DFT results

crystal	symmetry	system	method	remark	result	observed
orthorhombic YLaO3(100) surface	-	9.1 Å thick film	MACE-MPA-0 (machine-learned potential)	-	surface formation energy 0.94 J m⁻²	-
Co3Fe2	-	(0001) thin film, around 10 Å thick, {111} surface in the parent cubic setting	hybrid DFT (HSE06)	not the ground state	electronic DOS in a window of about ±0.2 eV centered on the Fermi energy 0.423 states/eV per atom; near-EF spin polarization -48.55 %; largest atomic spin magnetic moment 3.115 μ_B	-
KRbS(001) surface	Pnma	9.4 Å thick film	r2SCAN+D4+SOC	-	E_vac − E_CBM 0.79 eV	-
TiLaGe(100) surface	P4/nmm	6.2 Å thick film	DFT (r2SCAN)	doubtful	magnetic moment 0.24 Bohr magnetons per atom	-
CuNiTe	-	(001) thin film, film thickness ~12 Å, plane indexed on the ordered lattice	DFT (PBEsol)	-	electronic DOS in a window of about ±0.2 eV centered on the Fermi energy 0.652 states/eV per atom	-
Re2Mo2S5TeSe2	Pm	-	rVV10	-	calculated energy band gap 0.00 eV	-
Pt2RhRu5(11-20) surface	P3m1	5.4 Å thick film	DFT (r2SCAN)	-	electronic DOS in a window of about ±0.2 eV centered on the Fermi energy 1.374 states/eV per atom	-
ordered Ga0.6Al0.4As(100) surface	I-4m2	4.0 Å thick film	hybrid DFT (HSE06)	-	calculated energy band gap 2.45 eV	Ga0.6Al0.4As (alloy, F-43m): band gap 1.92 eV (film, 296 K, band-edge photoluminescence peak energy, composition by AES)
CuRh	I41/amd	-	HSE12	-	electronic DOS in a window of about ±0.2 eV centered on the Fermi energy 0.394 states/eV per atom; average electron speed at the Fermi level 4.361 10⁵ m/s	-
Rh5VMg2B2	P4/mbm	-	DFT (r2SCAN)	-	electronic DOS in a window of about ±0.4 eV centered on the Fermi energy 0.333 states/eV per atom; near-EF spin polarization 31.23 %; largest atomic spin magnetic moment 0.695 μ_B	-
LaBa3S4(010) surface	P2/c	8.7 Å thick film	r2SCAN+SOC	-	workfunction 1.39 eV	-
Co3Mn3Si2(11-20) surface	R3m	3.9 Å thick film	DFT (PBEsol)	doubtful: the cells may be in different spin or electronic states, so their differences needn't come from the stated change	surface formation energy 2.54 J m⁻²	-
TeAsCl	P3m1	sheet, 1 layer	HISS	-	calculated direct band gap 2.961 eV; hole effective mass (harmonic mean over directions) 0.802 m₀	-
MoVN2(11-20) surface	P-6m2	8.4 Å thick film	DFT (PBEsol)	-	calculated energy band gap 0.00 eV	-
AuCsSe3(001) surface	C2/c	10.6 Å thick film	DFT (PBEsol)	-	E_vac − E_VBM 4.88 eV	-
Fe2P-type Co2P	-	Au_Co (4-fold site), sublattice concentration 1/18	PBEsol+DMFT	-	maximum dynamically screened moment of a d shell in the paramagnetic state 0.485 μ_B; largest instantaneous d-electron local moment 1.457 μ_B	-